Computed values

With r2SCAN ΔSCF, we obtain for N on Se's site next to Nb on W's site in 2H-WSe2 (space group P63/mmc) (2H polytype, at the measured lattice, charge 0, atom: W with 1 N at 1.99 Å and 5 Se at 2.53 to 2.55 Å, 2.0 Å from the defect) (remark: such values missed their lab check, which had only other elements) a ΔE_B(W 4f) relative to the perfect crystal of 0.01 eV, a W 4f BE shift due to initial-state effects, relative to the perfect lattice of 0.01 eV and a screening contribution to the W 4f binding-energy shift with respect to the pristine crystal of 0.00 eV.